Calculated properties

Compound; Symmetry; Case; Functional; Remark; Result
ordered Ba₀.₅Ca₀.₅Sn₃; No. 123; -; r2SCAN; -; volume 28.6 Å³ per atom
Mg-Pd-Cu compound Mg₃Pd₅Cu; No. 107; -; r2SCAN; -; formation energy -0.54 eV per atom
GdLuO2(O2); Cm; -; r2SCAN; -; "density 8.56 g/cm³; energy above competing phases 26 meV/atom; cohesive energy 6.43 eV/atom"
yttrium carbide (Y₃C); No. 71; (013)-oriented surface; r2SCAN+rVV10; -; work function 3.60 eV
ordered Ga₀.₅Al₀.₅N; No. 160; -; r2SCAN; -; "density 4.75 g/cm³; energy above competing phases 20 meV/atom; cohesive energy 5.12 eV/atom"
Ag-Zn compound AgZn₃; No. 25; -; G₀W₀@r2SCAN; -; "lifetime of electrons at 2 eV by G0W0 20.8 fs; inelastic mean free path of electrons at 2 eV by G0W0 25.5 nm; inelastic mean free path of electrons at 5 eV by G0W0 5.6 nm; lifetime of holes at 2 eV by G0W0 13.5 fs; inelastic mean free path of holes at 2 eV by G0W0 16.8 nm"
iron(III) oxide bromide; No. 59; -; r2SCAN+U; -; "density 4.47 g/cm³; energy above competing phases 11 meV/atom"
CsZnGaTe3; C2/c; -; r2SCAN; -; bulk modulus 24 GPa
Mg₁₄GeO₁₃; No. 166; -; r2SCAN, for the best-conducting or the mean polarisation; -; "photon energy at which transitions between bands give an ε2 of 1 for the best-conducting or the mean polarisation 1.79 eV; energy of the lowest plasmon for the best-conducting or the mean polarisation 1.67 eV"
Nb-Bi compound Nb₃Bi; No. 223; -; Meep, on r2SCAN; -; "contrast of the mask's dense lines 93.7 %; mask's difference in best focus between two pitches 7.3 nm"
hafnium tantalum tungsten carbide (HfTaW₂C); No. 123; -; PBEsol; -; formation energy -0.31 eV per atom
Y₈P₆N; No. 225; -; r2SCAN; -; bulk modulus 88 GPa
cesium magnesium zinc telluride (Cs₄MgZn₅Te₈); No. 23; -; Meep, on r2SCAN with the gap of HSE06; a lower bound; wire-grid extinction ratio at 248 nm 66.1 dB
Sr-La-Mn-Sn compound SrLa₃Mn₄Sn₄; No. 99; -; r2SCAN; -; formation energy -0.56 eV per atom
Sr-Cd-Bi compound Sr₂CdBi₂; No. 36; -; r2SCAN+rVV10; -; "shear modulus 18 GPa; Young's modulus 46 GPa"
molybdenum silicide (Mo₈Si₁₅); No. 139; -; r2SCAN; -; volume 13.4 Å³ per atom
InGa3; Cmcm; -; r2SCAN+rVV10, from the Fermi surface; -; mean plasma frequency 7.07 eV
Si₃Te₅Se; No. 14; -; r2SCAN; -; volume 33.1 Å³ per atom
Mg₆GeN₂Se(100) surface; No. 225; -; r2SCAN; may be polar; surface energy 1.18 J/m²
Li₇MgCu₄Ge₃Si; No. 160; -; r2SCAN+rVV10; -; "least plasma energy over polarisations 5.93 eV; ratio of the second-greatest to the greatest of the three principal plasma energies 1; share of sunlight that a flat surface absorbs 35 %; transmittance of daylight through a film 10 nm thick 83 %; plasmonic quality −ε1/ε2 at 633 nm 1.20; reflectance at 633 nm 50 %"
In-Sn-Bi compound InSnBi; No. 194; (11-21)-oriented surface; r2SCAN+rVV10; -; surface energy 0.49 J/m²
potassium gold bismuth bromide (KAuBiBr); No. 164; -; r2SCAN; -; "density 5.13 g/cm³; energy above competing phases 306 meV/atom; cohesive energy 2.65 eV/atom; states at Fermi level 0.01 per eV per atom"
(NO)₂(B₂F₇)(BF₄); No. 5; -; HSE06; -; calculated band gap 5.25 eV
Sn₃SbTe₂(001) surface; No. 71; -; r2SCAN+rVV10; -; work function 4.74 eV